DFT results

crystal & symmetry & case & method & result & experiment \\
\hline
Ta5Pd & #65 & (010)-oriented surface, 20.2 Å thick film & r²SCAN & work function 4.68 eV & - \\
elpasolite K2NaFeF6 & - & - & PBEsol & largest spin moment on one atom 4.125 μB & - \\
rutile germanium oxide & - & Pb_Ge defect, 25% Pb-doped & HSE06 & calculated widest gap near the Fermi level 2.489 eV; calculated gap between filled and empty levels 2.489 eV & undoped GeO2 (rutile, P42/mnm): band gap = 4.68 eV \\
CaNi6As4 & #187 & Cu_Ni defect (11-fold site), site fraction 1/18 & PBEsol & substitution energy 0.66 eV & - \\